Computed values

lanthanum gadolinium aluminum telluride (LaGd2Al3Te6) (space group P1)
functional: r²SCAN
formation energy: -1.12 eV/atom

Cd2ZnSTe2 (space group Cm)
functional: TASK
theoretical smallest direct gap: 1.993 eV

Cu-In-Sn compound Cu10InSn (space group C2/m), -1.6% biaxial strain in the (010) plane
functional: HSE12s
volume: 13.6 Å³/atom

TlAsTe2 (space group R3m)
functional: LDA
theoretical band gap: 0.00 eV
experiment: TlAsTe2 (amorphous): optical gap 0.62 eV (300 K)

BaSrBi2B2S8 (space group Cm)
functional: r2SCAN+D3(BJ)
mean electronic relative permittivity: 5.968
long-wavelength refractive index (mean over directions): 2.443

In4GaNSb4 (space group R3m)
functional: PBEsol
volume: 29.3 Å³/atom

barium indium oxide (Ba3In4O9) (space group R3)
functional: PBEsol
theoretical band gap: 1.77 eV

yttrium silver tin sulfide (YAgSn2S4) (space group P2/m), -2% uniaxial strain along [001]
functional: r²SCAN
lowest optical phonon at the zone centre (negative if imaginary): -44.87 cm⁻¹

sodium lithium tin iodide (NaLiSn2I6) (space group R3)
functional: MS0
theoretical band gap: 1.68 eV

CaAl2Cu4 (space group I4/mmm), on the lattice of CaMg2Cu4
functional: r²SCAN
resistivity at 300 K: 16.9 μΩ cm

CsKRb2Mg4P4 (space group I4mm), -1% biaxial strain in the (100) plane
functional: PBEsol
volume: 25.9 Å³/atom

potassium sodium indium iodide (K2NaInI4) (space group P2/m), +1.5% uniaxial strain along [010]
functional: LDA
theoretical smallest direct gap: 2.632 eV

potassium iridium selenide (KIrSe2) (space group R3m)
functional: r²SCAN
volume: 23.1 Å³/atom

hafnium titanium silicide (HfTiSi) (space group I4/mmm)
functional: PBEsol
density of states within about 0.2 eV of the Fermi level: 0.845 states/eV per atom
shear modulus (Hill average): 71.86 GPa
Young's modulus (Hill average): 185.0 GPa
elastic constant C11: 188.2 GPa
elastic constant C12: 143.0 GPa
elastic constant C13: 83.85 GPa

SrPtAl2 (space group R-3m)
functional: PBEsol
elastic Debye temperature: 284.7 K

hafnium germanide (Hf2Ge) (space group I4/mcm), +3% uniaxial strain along [100]
functional: MS0
energy relative to the unstrained cell: 11.24 meV/atom
uniaxial stress, positive in tension: 6.258 GPa

Zn6S3Se2Te (space group P3m1), +0.75% biaxial strain in the (0001) plane
functional: SevenNet-l3i5+D3(BJ) (machine-learned potential)
lowest optical phonon at the zone centre (negative if imaginary): 22.58 cm⁻¹

manganese cobalt iron nitride (MnCo2FeN) (space group P4/mmm)
functional: PET-OMat-S (machine-learned potential)
elastic constant C44: 63.35 GPa
Poisson's ratio (Hill average): 0.303
longitudinal speed of sound in a polycrystal: 6.097 km/s
transverse speed of sound in a polycrystal: 3.239 km/s
elastic Debye temperature: 492.6 K

Ir-Zn compound Ir3Zn (space group P4/mmm)
functional: r²SCAN
resistivity from phonons at 300 K (in the basal plane): 7.552 μΩ cm
resistivity from phonons at 300 K (along c): 11.31 μΩ cm
electron-phonon coupling constant λ: 0.325
electrons' mean free path at 300 K: 8.905 nm

platinum zinc antimonide (Pt3Zn2Sb) (space group P-3m1)
functional: r²SCAN
density of states within about 0.2 eV of the Fermi level: 0.290 states/eV per atom
Drude plasma energy (mean over directions): 5.791 eV
Drude plasma energy (in the basal plane): 5.886 eV
Drude plasma energy (along c): 5.597 eV
resistivity times mean free path, ρλ (mean over directions): 13.06 10⁻¹⁶ Ω m²
resistivity times mean free path, ρλ (in the basal plane): 12.68 10⁻¹⁶ Ω m²

MgLa2SiO6 (space group I4/m), -1.2% biaxial strain in the (001) plane
functional: r2SCAN+D3(BJ)-ATM
mean electronic relative permittivity: 4.377
long-wavelength refractive index (mean over directions): 2.092
birefringence (extraordinary less ordinary index): 0.037

zirconium tin oxide (ZrSn2O6) (space group P-31m)
functional: HSE06
formation energy: -2.22 eV/atom

TaPd2Pt (space group P4/mmm)
functional: LDA
formation energy: -0.45 eV/atom

ZrGe5N8 (space group R-3m)
functional: PET-MAD-S 1.6+D3(BJ) (machine-learned potential)
remark: without LO-TO splitting
highest zone-center phonon: 885 cm-1

Cu2Ga2Se3Te (space group C2), +3.6% shear strain between [100] and [010]
functional: PBEsol
remark: without LO-TO splitting
highest zone-center phonon: 240 cm-1

Sr2SnO2SeS (space group Cm), +1% biaxial strain in the (100) plane
functional: PBEsol
remark: without LO-TO splitting
highest zone-center phonon: 575 cm-1

titanium molybdenum tungsten boride (Ti3Mo2WB6) (space group C2)
functional: MACE-MPA-0 (machine-learned potential)
bulk modulus: 298 GPa

Ga4P3Sb (space group Amm2)
functional: GFN1-xTB (tight binding)
lowest optical phonon at the zone centre (negative if imaginary): 35.85 cm⁻¹

Sr-Au-Al compound SrAu2Al3 (space group P6/mmm)
functional: PBEsol
resistivity at 300 K: 12.6 μΩ cm

In3GaP3As (space group Cm), +2.4% biaxial strain in the (001) plane, other dimensions held
functional: r²SCAN
remark: without LO-TO splitting
highest zone-center phonon: 323 cm-1

Ge5Si3 (space group R3m), -1.2% uniaxial strain along [11-20]
functional: HSEsol
remark: without LO-TO splitting
highest zone-center phonon: 426 cm-1

Mn-Co compound Mn3Co (space group Pm-3m)
functional: GAM
remark: doubtful
theoretical band gap: 0.00 eV